r2SCAN meta-GGA predicts that cubic RuSe2 has a ruthenium electric field gradient (Vzz) of -5.68 ×10²¹ V/m², a ηQ(Ru) of 0.00, a Ru quadrupolar coupling constant CQ (absolute value) of 63.2 MHz, a highest NQR transition frequency for Ru of 19.0 MHz, a selenium electric field gradient (Vzz) of 29.1 ×10²¹ V/m² and a ηQ(Se) of 0.00.

r2SCAN meta-GGA predicts that Ag5Cl2F5 (P-1) has a chlorine electric field gradient (Vzz) of 11.3 ×10²¹ V/m², a ηQ(Cl) of 0.96, a Cl quadrupolar coupling constant CQ (absolute value) of 22.3 MHz and a highest NQR transition frequency for Cl of 12.7 MHz.

r2SCAN meta-GGA predicts that Au1 La6 Zn2 (Fmmm) has a zinc electric field gradient (Vzz) of -1.89 ×10²¹ V/m², a ηQ(Zn) of 0.17, a Zn quadrupolar coupling constant CQ (absolute value) of 5.59 MHz and a highest NQR transition frequency for Zn of 1.67 MHz.

r2SCAN meta-GGA gives Ag1 O6 Te1 V1 (P-31c) a tellurium electric field gradient (Vzz) of 1.56 ×10²¹ V/m², a ηQ(Te) of 0.00, an oxygen electric field gradient (Vzz) of 7.79 ×10²¹ V/m², a ηQ(O) of 0.67, an O quadrupolar coupling constant CQ (absolute value) of 4.82 MHz and a highest NQR transition frequency for O of 1.35 MHz.

r2SCAN meta-GGA gives Mn1 Pt1 Zn1 (P-62m) a manganese electric field gradient (Vzz) of -2.45 ×10²¹ V/m², a ηQ(Mn) of 0.16, a Mn quadrupolar coupling constant CQ (absolute value) of 19.5 MHz, a highest NQR transition frequency for Mn of 5.82 MHz, a zinc electric field gradient (Vzz) of 5.01 ×10²¹ V/m² and a ηQ(Zn) of 0.73.

r2SCAN meta-GGA gives YTi2Rh3 (P4/mmm) an yttrium electric field gradient (Vzz) of -14.5 ×10²¹ V/m², a ηQ(Y) of 0.00, a titanium electric field gradient (Vzz) of 1.14 ×10²¹ V/m², a ηQ(Ti) of 0.00, a Ti quadrupolar coupling constant CQ (absolute value) of 6.79 MHz and a highest NQR transition frequency for Ti of 1.45 MHz.

r2SCAN meta-GGA gives Al3 Mn1 Pd2 Ti3 (P-62m) an aluminum electric field gradient (Vzz) of 0.83 ×10²¹ V/m², a ηQ(Al) of 0.29, an Al quadrupolar coupling constant CQ (absolute value) of 2.95 MHz and a highest NQR transition frequency for Al of 0.872 MHz.

r2SCAN meta-GGA gives La2AgO4 (I4/mmm) a silver electric field gradient (Vzz) of 12.4 ×10²¹ V/m², a ηQ(Ag) of 0.00, a lanthanum electric field gradient (Vzz) of 4.50 ×10²¹ V/m², a ηQ(La) of 0.00, a La quadrupolar coupling constant CQ (absolute value) of 22.4 MHz and a highest NQR transition frequency for La of 4.81 MHz.